At the DFT-r2SCAN level, orthorhombic Ca2FeAlO5 in Ima2, orthorhombic shows a density of 3.86 g/cm3, a formation energy ΔEcp relative to the most competing phases of 7 meV atom⁻¹ and a cohesive energy (E_coh) of 5.82 eV/atom. Measurements on it find a density of 3.77 g/cm³ (printed as relative density).
According to DFT-r2SCAN, orthorhombic CsRbPtAs2 in Cmcm, orthorhombic has a density of 5.65 g/cm3, a formation energy ΔEcp relative to the most competing phases of 26 meV atom⁻¹ and a cohesive energy (E_coh) of 3.19 eV/atom.
At the DFT-r2SCAN level, rutile-type ZrO2 shows a density of 5.30 g/cm3 and a cohesive energy (E_coh) of 7.47 eV/atom. When ZrO2 (monoclinic, P21/c) is measured, the density is 5.73 g/cm³ (free from Hf). When ZrO2 (phase not stated) is measured, the cohesive energy is 7.573 eV per atom (heats of formation).
According to DFT-PBE, tetragonal LiTlO2 in I41/amd, tetragonal has a density of 8.09 g/cm3, a formation energy ΔEcp relative to the most competing phases of 56 meV atom⁻¹ and a cohesive energy (E_coh) of 3.55 eV/atom.
According to r2SCAN+rVV10, trigonal CuCrSe2 in P-3m1, trigonal has a density of 6.57 g/cm3, a formation energy ΔEcp relative to the most competing phases of 88 meV atom⁻¹, a cohesive energy (E_coh) of 3.85 eV/atom and an electronic density of states at the Fermi level N(EF) of 0.04 per eV per atom.
At the DFT-PBE level, hexagonal Sc3Ti2Si3 in P63/mcm, hexagonal shows a density of 3.69 g/cm3, a formation energy ΔEcp relative to the most competing phases of 10 meV atom⁻¹, a cohesive energy (E_coh) of 5.34 eV/atom and an electronic density of states at the Fermi level N(EF) of 0.98 per eV per atom.
According to DFT-r2SCAN, Mg2I2O9 in Cm has a density of 4.62 g/cm3, a formation energy ΔEcp relative to the most competing phases of 168 meV atom⁻¹ and a cohesive energy (E_coh) of 3.41 eV/atom.
According to DFT-PBE, rhombohedral K4ZnP2 in R-3m, rhombohedral has a density of 1.93 g/cm3, a formation energy ΔEcp relative to the most competing phases of -78 meV atom⁻¹ and a cohesive energy (E_coh) of 2.07 eV/atom.
According to DFT-r2SCAN, orthorhombic Mg3Co4Ge4 in Immm, orthorhombic (no spin) has a density of 6.25 g/cm3, a cohesive energy (E_coh) of 3.65 eV/atom and an electronic density of states at the Fermi level N(EF) of 0.77 per eV per atom.
At the r2SCAN+rVV10 level, tetragonal Hf2OsBr2 in I4/mmm, tetragonal shows a density of 11.23 g/cm3, a formation energy ΔEcp relative to the most competing phases of 326 meV atom⁻¹, a cohesive energy (E_coh) of 5.79 eV/atom and an electronic density of states at the Fermi level N(EF) of 0.65 per eV per atom.
At the r2SCAN+rVV10 level, MgAl2SbSe4 in P-3m1 shows a density of 4.20 g/cm3 and a cohesive energy (E_coh) of 3.83 eV/atom.
At the DFT-r2SCAN level, ZrCr4As2 in P42/mnm shows a density of 6.75 g/cm3, a formation energy ΔEcp relative to the most competing phases of 173 meV atom⁻¹, a cohesive energy (E_coh) of 3.95 eV/atom and an electronic density of states at the Fermi level N(EF) of 0.45 per eV per atom.
At the DFT-r2SCAN level, monoclinic Na3LiGe2O6 in C2/m, monoclinic shows a density of 4.47 g/cm3, a formation energy ΔEcp relative to the most competing phases of 27 meV atom⁻¹ and a cohesive energy (E_coh) of 4.44 eV/atom.
At the DFT-PBE level, tetragonal LaIrGa in P4/nmm, tetragonal shows a density of 9.74 g/cm3, a cohesive energy (E_coh) of 5.44 eV/atom and an electronic density of states at the Fermi level N(EF) of 0.77 per eV per atom.
At the DFT-PBE level, Cs2NaLaI6 in Fm-3m shows a density of 3.91 g/cm3, a formation energy ΔEcp relative to the most competing phases of 9 meV atom⁻¹ and a cohesive energy (E_coh) of 2.97 eV/atom. As measured, Cs2NaLaI6 (elpasolite) has a density of 4.2 g/cm³ (approximate value, Ce-doped).
At the DFT-r2SCAN level, α-Cu3V2O8 in P-1, triclinic shows a density of 4.50 g/cm3. Measurements on it find a density of 4.5 g/cm³ (mcbirneyite, calculated from X-ray cell).